Calculated properties

At the DFT-r2SCAN level, an O atom (bonded to 3 Ga; 1.87 Å from the defect) at interstitial H (charge -1; as a hydroxyl; nearest metals Ga at 2.5 Å, Ga at 2.5 Å, Ga at 2.6 Å, Ga at 2.6 Å and Ga at 3.0 Å) in In-Ga-O in the amorphous phase (In:Ga at. ratio 1:5) (remark: not checked against measurements; a learned potential made the glass; metals trap two of the electrons, and in HSE06 such forms are almost never as stable as charge +1; without the cell's charged background, about 0.2 eV higher per unit of positive charge; with the core hole its sign may differ) shows an initial-state O 1s core-level binding energy shift relative to the O average in the defect-free film of 0.04 eV and an O 1s BE shift (initial state only, same atom, defective minus pristine) of 0.17 eV.

At the DFT-r2SCAN level, an O atom (bonded to 3 In; 3.52 Å from the defect) at an O vacancy (charge +2; the missing O was bonded to 2 In and 1 Zn; nearest metals Zn at 2.3 Å, In at 2.3 Å, In at 2.5 Å, Zn at 3.0 Å and Zn at 3.1 Å) in amorphous In-Zn oxide (In:Zn = 5:1) (remark: not checked against measurements; a learned potential made the glass; without the cell's charged background, about 0.2 eV higher per unit of positive charge; with the core hole its sign may differ) shows an initial-state O 1s core-level binding energy shift relative to the O average in the defect-free film of -0.43 eV and an O 1s BE shift (initial state only, same atom, defective minus pristine) of 0.13 eV.

At the DFT-r2SCAN level, an O atom (bonded to 1 In and 3 Zn; 2.50 Å from the defect) at an O vacancy (charge 0; the missing O was bonded to 5 Zn; nearest metals Zn at 1.7 Å, Zn at 1.8 Å, Zn at 2.0 Å, Zn at 2.1 Å and Zn at 2.5 Å) in In-Zn-O in the amorphous phase (In:Zn at. ratio 1:2) (remark: not checked against measurements; a learned potential made the glass; it may ionize in a larger cell; with the core hole its sign may differ) shows an initial-state O 1s core-level binding energy shift relative to the O average in the defect-free film of 0.05 eV and an O 1s BE shift (initial state only, same atom, defective minus pristine) of 0.24 eV.

At the DFT-r2SCAN level, an O atom (bonded to 2 In and 1 Ga; 3.40 Å from the defect) at an O vacancy (charge +2; the missing O was bonded to 1 In and 2 Ga; nearest metals Ga at 1.8 Å, In at 1.9 Å, Ga at 2.9 Å, Ga at 3.2 Å and In at 3.7 Å) in amorphous In-Ga oxide (In:Ga = 1:1) (remark: not checked against measurements; a learned potential made the glass; without the cell's charged background, about 0.2 eV higher per unit of positive charge; with the core hole its sign may differ) shows an initial-state O 1s core-level binding energy shift relative to the O average in the defect-free film of -0.12 eV and an O 1s BE shift (initial state only, same atom, defective minus pristine) of -0.18 eV.

According to DFT-r2SCAN, an O atom (bonded to 1 In, 1 Ga and 2 Zn; 3.06 Å from the defect) at interstitial H (charge -1; as a hydroxyl; nearest metals Ga at 2.3 Å, Zn at 2.4 Å, In at 3.0 Å, Ga at 3.1 Å and In at 3.1 Å) in non-crystalline In–Ga–Zn oxide with [In]:[Ga]:[Zn] = 1:1:2 (remark: not checked against measurements; a learned potential made the glass; it may ionize in a larger cell; metals trap two of the electrons, and in HSE06 such forms are almost never as stable as charge +1; without the cell's charged background, about 0.2 eV higher per unit of positive charge; with the core hole its sign may differ) has an initial-state O 1s core-level binding energy shift relative to the O average in the defect-free film of 0.03 eV and an O 1s BE shift (initial state only, same atom, defective minus pristine) of -0.22 eV.

At the DFT-r2SCAN level, an O atom (bonded to 4 In; 3.97 Å from the defect) at an O vacancy holding two H (charge 0; as two H on metals; the missing O was bonded to 4 In; nearest metals In at 2.2 Å, In at 2.2 Å, In at 2.3 Å, In at 2.4 Å and Ga at 3.7 Å) in In-Ga-O in the amorphous phase (In:Ga at. ratio 2:1) (remark: not checked against measurements; a learned potential made the glass; with the core hole its sign may differ) shows an initial-state O 1s core-level binding energy shift relative to the O average in the defect-free film of -0.43 eV and an O 1s BE shift (initial state only, same atom, defective minus pristine) of -0.02 eV.

At the DFT-r2SCAN level, an O atom (bonded to 2 In and 1 Ga; 2.79 Å from the defect) at interstitial H (charge -1; as H on metal; nearest metals Ga at 1.6 Å, In at 1.9 Å, Ga at 2.9 Å, Ga at 3.3 Å and In at 3.6 Å) in amorphous In-Ga oxide (In:Ga = 1:2) (remark: not checked against measurements; a learned potential made the glass; usually not the lowest form at this charge; without the cell's charged background, about 0.2 eV higher per unit of positive charge; with the core hole its sign may differ) shows an initial-state O 1s core-level binding energy shift relative to the O average in the defect-free film of -0.06 eV and an O 1s BE shift (initial state only, same atom, defective minus pristine) of 0.00 eV.

At the DFT-r2SCAN level, an O atom (bonded to 3 In; 2.94 Å from the defect) at interstitial H (charge -1; as H on metal; nearest metals Zn at 1.6 Å, In at 1.9 Å, In at 3.0 Å, In at 3.4 Å and In at 3.5 Å) in non-crystalline In–Ga–Zn oxide with [In]:[Ga]:[Zn] = 3:1:1 (remark: not checked against measurements; a learned potential made the glass; usually not the lowest form at this charge; without the cell's charged background, about 0.2 eV higher per unit of positive charge; with the core hole its sign may differ) shows an initial-state O 1s core-level binding energy shift relative to the O average in the defect-free film of -0.29 eV and an O 1s BE shift (initial state only, same atom, defective minus pristine) of 0.02 eV.

According to DFT-r2SCAN, an O atom (bonded to 3 Ga; 3.64 Å from the defect) at an O vacancy holding two H (charge +2; as one H on metal and a hydroxyl; the missing O was bonded to 2 Ga and 1 Zn; nearest metals Ga at 1.8 Å, Ga at 2.1 Å, Zn at 2.5 Å, Ga at 2.9 Å and Ga at 3.1 Å) in Ga-Zn-O in the amorphous phase (Ga:Zn at. ratio 5:1) (remark: not checked against measurements; a learned potential made the glass; without the cell's charged background, about 0.2 eV higher per unit of positive charge; with the core hole its sign may differ) has an initial-state O 1s core-level binding energy shift relative to the O average in the defect-free film of 0.19 eV and an O 1s BE shift (initial state only, same atom, defective minus pristine) of 0.04 eV.

At the DFT-r2SCAN level, an O atom (bonded to 3 In and 1 Zn; 2.55 Å from the defect) at an O vacancy holding one H (charge -1; as H on metal; the missing O was bonded to 3 In and 1 Zn; nearest metals In at 2.0 Å, In at 2.0 Å, Zn at 2.3 Å, In at 2.7 Å and Zn at 3.2 Å) in non-crystalline In–Ga–Zn oxide with [In]:[Ga]:[Zn] = 4:2:3 (remark: not checked against measurements; a learned potential made the glass; it may ionize in a larger cell; metals trap two of the electrons, and in HSE06 such forms are almost never as stable as charge +1; without the cell's charged background, about 0.2 eV higher per unit of positive charge; with the core hole its sign may differ) shows an initial-state O 1s core-level binding energy shift relative to the O average in the defect-free film of -0.12 eV and an O 1s BE shift (initial state only, same atom, defective minus pristine) of -0.20 eV.

According to DFT-r2SCAN, an O atom (bonded to 2 Ga and 2 Zn; 3.75 Å from the defect) at interstitial H (charge +1; as a hydroxyl; nearest metals Ga at 2.3 Å, Zn at 2.4 Å, Zn at 2.5 Å, Ga at 2.7 Å and Ga at 2.8 Å) in Ga-Zn-O in the amorphous phase (Ga:Zn at. ratio 1:1) (remark: not checked against measurements; a learned potential made the glass; without the cell's charged background, about 0.2 eV higher per unit of positive charge; with the core hole its sign may differ) has an initial-state O 1s core-level binding energy shift relative to the O average in the defect-free film of 0.47 eV and an O 1s BE shift (initial state only, same atom, defective minus pristine) of 0.13 eV.

At the DFT-r2SCAN level, an O atom (bonded to 2 Ga and 2 Zn; to 1 In, 2 Ga and 1 Zn without the defect; 3.68 Å from the defect) at an O vacancy holding one H (charge -1; as H on metal; the missing O was bonded to 2 In, 1 Ga and 1 Zn; nearest metals In at 1.7 Å, Zn at 2.2 Å, Ga at 2.3 Å, In at 3.1 Å and Ga at 3.4 Å) in non-crystalline In–Ga–Zn oxide with [In]:[Ga]:[Zn] = 2:3:1 (remark: not checked against measurements; a learned potential made the glass; it may ionize in a larger cell; metals trap two of the electrons, and in HSE06 such forms are almost never as stable as charge +1; without the cell's charged background, about 0.2 eV higher per unit of positive charge; with the core hole its sign may differ) shows an initial-state O 1s core-level binding energy shift relative to the O average in the defect-free film of -0.37 eV and an O 1s BE shift (initial state only, same atom, defective minus pristine) of 0.25 eV.

At the DFT-r2SCAN level, an O atom (bonded to 3 Zn; 3.86 Å from the defect) at interstitial H (charge +1; as a hydroxyl; nearest metals Zn at 2.5 Å, Zn at 2.5 Å, Zn at 2.6 Å, Ga at 3.1 Å and In at 3.6 Å) in non-crystalline In–Ga–Zn oxide with [In]:[Ga]:[Zn] = 1:3:6 (remark: not checked against measurements; a learned potential made the glass; includes a lasting rearrangement of the glass; without the cell's charged background, about 0.2 eV higher per unit of positive charge; with the core hole its sign may differ) shows an initial-state O 1s core-level binding energy shift relative to the O average in the defect-free film of -0.51 eV and an O 1s BE shift (initial state only, same atom, defective minus pristine) of 0.09 eV.

At the DFT-r2SCAN level, an O atom (bonded to 1 Ga and 2 Zn; 2.62 Å from the defect) at an O vacancy holding two H (charge 0; as two H on metals; the missing O was bonded to 1 Ga and 3 Zn; nearest metals Ga at 1.7 Å, Zn at 2.2 Å, Zn at 2.4 Å, Zn at 2.5 Å and Zn at 3.3 Å) in Ga-Zn-O in the amorphous phase (Ga:Zn at. ratio 1:2) (remark: not checked against measurements; a learned potential made the glass; includes a lasting rearrangement of the glass; with the core hole its sign may differ) shows an initial-state O 1s core-level binding energy shift relative to the O average in the defect-free film of -0.28 eV and an O 1s BE shift (initial state only, same atom, defective minus pristine) of 0.14 eV.

According to DFT-r2SCAN, an O atom (bonded to 3 In and 1 Ga; 3.12 Å from the defect) at an O vacancy (charge +2; the missing O was bonded to 3 In; nearest metals In at 2.3 Å, In at 2.5 Å, In at 2.8 Å, In at 3.0 Å and In at 3.1 Å) in amorphous In-Ga-Zn oxide (In:Ga:Zn = 4:1:1) (remark: not checked against measurements; a learned potential made the glass; without the cell's charged background, about 0.2 eV higher per unit of positive charge; with the core hole its sign may differ) has an initial-state O 1s core-level binding energy shift relative to the O average in the defect-free film of -0.02 eV and an O 1s BE shift (initial state only, same atom, defective minus pristine) of 0.32 eV.

At the DFT-r2SCAN level, an O atom (bonded to 2 Ga and 1 Zn; 3.55 Å from the defect) at interstitial H (charge +1; as a hydroxyl; nearest metals Ga at 2.4 Å, Zn at 2.6 Å, In at 3.0 Å, Ga at 3.1 Å and Zn at 3.3 Å) in non-crystalline In–Ga–Zn oxide with [In]:[Ga]:[Zn] = 1:3:2 (remark: not checked against measurements; a learned potential made the glass; without the cell's charged background, about 0.2 eV higher per unit of positive charge; with the core hole its sign may differ) shows an initial-state O 1s core-level binding energy shift relative to the O average in the defect-free film of -0.30 eV and an O 1s BE shift (initial state only, same atom, defective minus pristine) of -0.05 eV.

At the DFT-r2SCAN level, an O atom (bonded to 1 Ga and 3 Zn; 3.80 Å from the defect) at an O vacancy (charge 0; the missing O was bonded to 1 Ga and 3 Zn; nearest metals Ga at 1.6 Å, Zn at 1.7 Å, Zn at 2.6 Å, Zn at 2.8 Å and Ga at 3.2 Å) in Ga-Zn-O in the amorphous phase (Ga:Zn at. ratio 1:5) (remark: not checked against measurements; a learned potential made the glass; with the core hole its sign may differ) shows an initial-state O 1s core-level binding energy shift relative to the O average in the defect-free film of 0.91 eV and an O 1s BE shift (initial state only, same atom, defective minus pristine) of 0.12 eV.

According to DFT-r2SCAN, an O atom (bonded to 2 Ga and 1 Zn; 3.71 Å from the defect) at interstitial H (charge +1; as a hydroxyl; nearest metals Ga at 2.4 Å, Ga at 2.4 Å, Ga at 2.8 Å, Zn at 3.0 Å and Ga at 3.1 Å) in non-crystalline In–Ga–Zn oxide with [In]:[Ga]:[Zn] = 1:4:1 (remark: not checked against measurements; a learned potential made the glass; without the cell's charged background, about 0.2 eV higher per unit of positive charge; with the core hole its sign may differ) has an initial-state O 1s core-level binding energy shift relative to the O average in the defect-free film of 0.38 eV and an O 1s BE shift (initial state only, same atom, defective minus pristine) of 0.03 eV.

According to DFT-r2SCAN, an O atom (bonded to 3 In and 1 Zn; 3.81 Å from the defect) at an O vacancy (charge +2; the missing O was bonded to 2 In and 2 Zn; nearest metals Zn at 2.1 Å, Zn at 2.2 Å, In at 2.3 Å, In at 2.8 Å and In at 3.3 Å) in amorphous In-Zn oxide (In:Zn = 1:1) (remark: not checked against measurements; a learned potential made the glass; without the cell's charged background, about 0.2 eV higher per unit of positive charge; with the core hole its sign may differ) has an initial-state O 1s core-level binding energy shift relative to the O average in the defect-free film of 0.06 eV and an O 1s BE shift (initial state only, same atom, defective minus pristine) of 0.41 eV.

According to DFT-r2SCAN, an O atom (bonded to 1 In and 3 Zn; 2.42 Å from the defect) at interstitial H (charge -1; as H on metal; nearest metals Zn at 1.6 Å, Zn at 1.7 Å, Zn at 2.0 Å, Zn at 2.6 Å and Zn at 3.4 Å) in In-Zn-O in the amorphous phase (In:Zn at. ratio 1:3) (remark: not checked against measurements; a learned potential made the glass; usually not the lowest form at this charge; without the cell's charged background, about 0.2 eV higher per unit of positive charge; with the core hole its sign may differ) has an initial-state O 1s core-level binding energy shift relative to the O average in the defect-free film of -0.35 eV and an O 1s BE shift (initial state only, same atom, defective minus pristine) of -0.02 eV.

At the DFT-r2SCAN level, an O atom (bonded to 3 In and 1 Zn; 3.70 Å from the defect) at an O vacancy (charge +2; the missing O was bonded to 3 In and 1 Zn; nearest metals Zn at 2.0 Å, In at 2.4 Å, In at 2.5 Å, In at 2.6 Å and In at 3.3 Å) in amorphous In-Zn oxide (In:Zn = 2:1) (remark: not checked against measurements; a learned potential made the glass; without the cell's charged background, about 0.2 eV higher per unit of positive charge; with the core hole its sign may differ) shows an initial-state O 1s core-level binding energy shift relative to the O average in the defect-free film of 0.30 eV and an O 1s BE shift (initial state only, same atom, defective minus pristine) of 0.17 eV.

At the DFT-r2SCAN level, an O atom (bonded to 2 In and 1 Ga; 3.87 Å from the defect) at an O vacancy (charge 0; the missing O was bonded to 1 In and 2 Ga; nearest metals Ga at 1.5 Å, In at 1.9 Å, Ga at 2.2 Å, Ga at 3.4 Å and Ga at 3.5 Å) in non-crystalline In–Ga–Zn oxide with [In]:[Ga]:[Zn] = 3:2:1 (remark: not checked against measurements; a learned potential made the glass; with the core hole its sign may differ) shows an initial-state O 1s core-level binding energy shift relative to the O average in the defect-free film of -0.49 eV and an O 1s BE shift (initial state only, same atom, defective minus pristine) of -0.01 eV.

At the DFT-r2SCAN level, an O atom (bonded to 4 In; to 3 In without the defect; 2.72 Å from the defect) at an O vacancy with one H 3.3 Å away (charge -1; as H on metal; the missing O was bonded to 3 In; the metals nearest to the vacant site are In at 1.4 Å, In at 1.9 Å, In at 2.3 Å, In at 3.1 Å and In at 3.8 Å) in amorphous In2O3 (remark: not checked against measurements; a learned potential made the glass; metals trap two of the electrons, and in HSE06 such forms are almost never as stable as charge +1; without the cell's charged background, about 0.2 eV higher per unit of positive charge; with the core hole its sign may differ) shows an initial-state O 1s core-level binding energy shift relative to the O average in the defect-free film of -0.27 eV and an O 1s BE shift (initial state only, same atom, defective minus pristine) of 0.15 eV.

According to DFT-r2SCAN, an O atom (bonded to 2 Ga and 1 Zn; 3.71 Å from the defect) at interstitial H (charge -1; as a hydroxyl; nearest metals Zn at 2.3 Å, Ga at 2.4 Å, Ga at 2.5 Å, Zn at 2.6 Å and Ga at 3.3 Å) in Ga-Zn-O in the amorphous phase (Ga:Zn at. ratio 2:1) (remark: not checked against measurements; a learned potential made the glass; it may ionize in a larger cell; metals trap two of the electrons; without the cell's charged background, about 0.2 eV higher per unit of positive charge; with the core hole its sign may differ) has an initial-state O 1s core-level binding energy shift relative to the O average in the defect-free film of -0.43 eV and an O 1s BE shift (initial state only, same atom, defective minus pristine) of -0.46 eV.